{"formula": "AgBi2CoIn2", "sg": "F222", "xc": "r2SCAN", "lowest optical phonon at the zone centre (negative if imaginary) [cm⁻¹]": 26.77}
{"formula": "CaF2MgS", "sg": "P4mm", "xc": "r2SCAN", "lowest optical phonon at the zone centre (negative if imaginary) [cm⁻¹]": 137.1, "lattice thermal conductivity across the c axis at 300 K [W/(m K)]": 9.284}